{"formula": "V2W", "sg": "I4/mmm", "case": "with the lattice vectors of Nb2W", "xc": "r²SCAN+rVV10", "D(E) averaged from about 0.2 eV below to about 0.2 eV above EF [states/eV per atom]": 1.473, "average electron speed at the Fermi level [10⁵ m/s]": 3.028}
{"formula": "TiNb3CN3", "sg": "Pm-3m", "xc": "HSEsol", "remark": "doubtful: the k-mesh, or the interpolation on it, may be too coarse", "D(E) averaged from about 0.2 eV below to about 0.2 eV above EF [states/eV per atom]": 0.440}
{"formula": "Pb2Fe2OS2F2", "sg": "I4/mmm", "case": "-3% biaxial strain in the (001) plane, other dimensions held", "xc": "r2SCAN", "remark": "doubtful: the run may have ended in a false, metastable or unconverged electronic or spin state", "D(E) averaged from about 0.2 eV below to about 0.2 eV above EF [states/eV per atom]": 0.223, "spin polarisation near the Fermi level [%]": -93.72}
{"formula": "ordered Ba0.5Sr0.5SbAs", "sg": "Pm", "xc": "PBEsol+SOC", "remark": "doubtful", "D(E) averaged from about 0.2 eV below to about 0.2 eV above EF [states/eV per atom]": 0.299}
{"formula": "HfW2C3", "sg": "P-3m1", "xc": "vdW-DF2", "D(E) averaged from about 0.2 eV below to about 0.2 eV above EF [states/eV per atom]": 0.462}
{"formula": "W3VSi4", "sg": "Pmmm", "xc": "MN15-L", "D(E) averaged from about 0.2 eV below to about 0.2 eV above EF [states/eV per atom]": 0.573}
{"formula": "SrPdSb", "sg": "P63/mmc", "xc": "BEEF-vdW", "D(E) averaged from about 0.2 eV below to about 0.2 eV above EF [states/eV per atom]": 0.871}
{"formula": "AlZn3", "sg": "R-3m", "case": "under biaxial strain of -3% in the (0001) plane", "xc": "r²SCAN-L", "D(E) averaged from about 0.2 eV below to about 0.2 eV above EF [states/eV per atom]": 0.294, "average electron speed at the Fermi level [10⁵ m/s]": 13.62}